DFT-r2SCAN run on K2GaInO4 [P2/m] (remark: without LO-TO splitting) finished: highest-frequency Γ mode without LO–TO splitting = 544 cm^-1
DFT-r2SCAN run on Y2Au3Si [R-3m] finished: heat of formation = -0.62 eV/atom
DFT-r2SCAN run on In4S4TeSe [Imm2], +3% shear strain between [010] and [001] finished: mean nearest-neighbour (NN) spacing = 2.511 angstrom, minimum first-shell distance around Se = 2.535 angstrom, maximum distance from Se to its first-shell neighbors = 2.535 angstrom
SevenNet-l3i5 (machine-learned potential) run on Ca3GaN [Pm-3m] finished: average volume per atom = 23.1 A^3/atom